* amorphous InGaZnO4, In atom (bonded to 6 O; 3.67 Å from the defect) at an O vacancy (charge 0; the missing O was bonded to 1 In, 1 Ga and 2 Zn; nearest metals In at 1.7 Å, Zn at 1.9 Å, Zn at 2.1 Å, Ga at 2.6 Å and In at 3.3 Å): r2SCAN (remark: not checked against measurements; a learned potential made the glass; with the core hole its sign may differ) initial-state In 1s binding energy relative to the average for indium in the defect-free film 0.24 eV, initial-state contribution to the In 1s binding energy shift, referenced to the same atom with no defect present 0.00 eV